Task: estimate the ωB97M-V/SMD//B3LYP-D4 result for the reaction of the HF2⁻ anion with SiH2(OH)–SnH3 (model compound for SiGeSn) that cleaves the Si–Sn linkage in water (1 M etchant, 3 more waters treated explicitly, associative channel) (remark: this method missed its lab check; no saddle was found, so a constrained structure stands in for it).
Answer: free energy of the Si–F bond-forming transition state TS1 relative to the isolated reactants at 25 °C 41.7 kJ/mol

Q: What does RPBE ΔSCF on r2SCAN+rVV10 geometries give for a surface Co atom (bonded to 9 Co, and to W of the adsorbate; 0.1 Å below the adsorbate-free surface's top heavy atom) beside intact adsorbed WCl5 on clean Co(0001) (coverage 1.19 × 10¹⁴ cm⁻²) (remark: its lab check passed, but had no case like this; its calibration, in a metal, may not carry over; about the mean of a spin-split line)?
A: The EB(Co 2p3/2) (EF = 0, calibrated to one experimental line) is 778.30 eV.

Q: What does HSE06 on r2SCAN geometries give for a Ga atom (with a share of the trapped electrons; neighbours O at 1.84, 1.91 and 1.94 Å; nearest metal Ga at 2.40 Å; 3.2 Å from the defect) at interstitial H (charge -1; as a hydroxyl; nearest metals Ga at 2.5 Å, Ga at 2.8 Å, Ga at 2.8 Å, Ga at 2.8 Å and Zn at 3.2 Å) in a-Ga-Zn-O (cation ratio Ga:Zn = 5:1) (remark: such values missed their lab check; a learned potential made the glass; metals trap two of the electrons)?
A: The ⁷¹Ga QCC (C_Q) is -24.3 MHz and the EFG asymmetry parameter η is 0.24.

Q: What does r2SCAN on HSE06 geometries give for Ir on the Al site (IrAl) in corundum (aluminum(III) oxide) (charge -3, spin 1/2, about C1 symmetry, nucleus: Al with 3 O at 1.79 to 1.81 Å, 2.34 Å from the atom with the most spin) (remark: this charge is never the stable one)?
A: The local spin population from Voronoi analysis is -0.006 electrons.

Q: What does PBE0-D3(BJ)/SMD//B3LYP-D4 give for HF-induced splitting of GaCl2(H2O)-OGa(OH)2(H2O) (Ga2O3 model cluster) at its Ga–O bond under aqueous conditions (1 M etchant, 3 more waters treated explicitly, bond from the metal to the incoming group forms first) (remark: this method missed its lab check; the change with temperature is unreliable; the metal has fewer neighbors than in many solids, so may react far more easily than its film; the metal may hold too few waters; ωB97M-V's barriers on metals are below measured ones; forms with a further bridge, which can be much lower, were left out)?
A: The log10(k_Eyring/s⁻¹) per bond at 80 °C with 1 mol/L etchant is 7.3.

Task: estimate the r2SCAN molecular dynamics result for the recoil ejection of H from the surface of HCl-treated Si(110) (starting termination of one H per top Si, uptake of 4.8 HCl per nm²) (H coordinated to 1 Si of the surface and sitting 0.81 Å below the top atom, one run after a 4.299 eV kick straight out along the normal, lateral cell area 1.25 nm², 0 K).
Answer: restoring force on H at 1.92 fs 2.13 eV/Å, restoring force on H at 4.11 fs 2.95 eV/Å, restoring force on H at 6.99 fs 1.84 eV/Å, restoring force on H at 11.06 fs 0.72 eV/Å, restoring force on H at 18.39 fs 0.15 eV/Å and restoring force on H at 25.87 fs 0.04 eV/Å

Q: What does RPBE//r2SCAN+rVV10 give for the etch step (*Ge)(*GeH)2GeI + HI(g) → (*GeH)2GeI2 + *GeH (HI breaking the Ge-Ge back bond) on Ge(110), with one H on each top Ge atom (1.36 nm² cell) (remark: not checked against measurements; other bonds change too)?
A: The relative energy of the product (separated reactants = 0) is 0.09 eV.

Task: estimate the DFT (r2SCAN) result for Y diffusion by exchange with a vacancy in tantalum diboride (TaB2) (P6/mmm, no. 191) (on the Ta sublattice, in a pair with one Ta vacancy) (remark: this method missed its lab check; the ideal crystal is unstable in this method).
Answer: diffusion activation energy at constant vacancy concentration 6.22 eV

Q: What does harmonic transition-state theory on rev-vdW-DF2 give for the reaction Rh(CH2CHCH2)(CO)2* → Rh(CH2CHCH)(CO)2* + H* on Al/Rh-terminated RhAl(110) precovered with 15.8 Al per nm² (1.01 nm² cell) (remark: this method missed its lab check on clean surfaces' barriers; the surface itself rearranges; may be too fast, as any rise to the separated fragments isn't counted)?
A: The log10 k_fwd (s⁻¹) at 200 °C is -5.1, the log10 k_fwd (s⁻¹) at 300 °C is -1.9, the log10 k_fwd (s⁻¹) at 400 °C is 0.3 and the log₁₀ of the surface reaction probability per collision from the gas phase at 300 °C is -3.2.

Q: What does DD-PBE0 on HSE06 geometries give for Ca on the Al site complexed with B on the Al site (CaAl–BAl) in w-aluminium nitride (charge +1, spin 1, about C1 symmetry, nucleus: Al with 4 N at 1.86 to 1.91 Å, 4.52 Å from the atom with the most spin)?
A: The ²⁷Al quadrupolar coupling constant is 6.74 MHz and the local spin population from Voronoi analysis is -0.004 electrons.

Task: estimate the r2SCAN+rVV10 result for the ligand transfer F* + AlCl(CH3)2 → Cl* + AlF(CH3)2, which hands Cl to the added Zn atom (originally bonded to 5 F) on ZnF2(110) slab with one more ZnF2 unit (1.65 nm² surface cell) (remark: the product has a lower form).
Answer: new chlorine–zinc bond length in the product 2.09 Å

Q: What does HSE06 ΔSCF on r2SCAN+rVV10 geometries give for a Cl atom (bonded to Si, and to Hf of the surface) of intact adsorbed SiCl4 on amorphous HfO2 with 6.7 F per nm² (coverage 0.84 per nm²) (remark: not checked against measurements; one small patch, and a learned potential made the glass; the surface is metastable, as it has a lower form; at best metastable, as a reacted form is lower)?
A: The Cl 2p3/2 binding energy minus that of Cl bonded to Si in gaseous SiCl4 is -0.03 eV.

Q: What does HSE06//r2SCAN+rVV10 give for the reaction O(surface) + Cl2(g) → 2 Cl(surface) + 1/2 O2(g) on rearranged form of bare monoclinic ZrO2(001), after replacing 2.8 O per nm² by 2 Cl each (1.07 nm² cell) (remark: not checked against measurements; a rebuilt layer, which a real surface needn't reach)?
A: The average ΔE of reaction over the coverage range from zero to the present coverage is -0.95 eV.

Task: estimate the r2SCAN-D4/SMD//B3LYP-D4 result for the aqueous cleavage of the Si-H bond of Si-H at a corner of a ten-atom cage cut from silicon and capped with H, as on a (111) face (a cluster model of silicon) by water (helped by NH3) (3 further explicit waters, etchant at 1 mol/L, associative path) (remark: this method missed its lab check).
Answer: Δ‡G at 25 °C (greatest increase from the reactants or any preceding local minimum) 104.7 kJ/mol and log10(k_Eyring/s⁻¹) per bond at 25 °C with 1 mol/L etchant -5.5

Task: estimate the HSE06-D3(BJ)//r2SCAN+rVV10 result for the reaction CH3(g) + H* → CH4(g) (abstraction by a radical) at a surface Ge atom next to Ge on H-covered Si(001)-2×1 (2.36 nm² cell) (remark: its k-points omit Γ, so the gap may be too wide).
Answer: slab ε_LUMO referenced to the vacuum level (after the step, any evolved gas removed) -3.92 eV

Task: estimate the harmonic transition-state theory on RPBE//rev-vdW-DF2 result for the reaction Rh(cyclo[CH2CH2CHCHCH2CHCHCH])(EtCp)* → Rh(EtCp)* + cyclo[CH2CH2CHCHCH2CHCHCH]* on Rh(111) (remark: an adsorbate's ring lies on the surface, and has nearly left its metal; DFT didn't follow the whole path).
Answer: log10 k_fwd (s⁻¹) at 200 °C 0.1, log10 k_fwd (s⁻¹) at 300 °C 2.3 and log10 k_fwd (s⁻¹) at 400 °C 3.9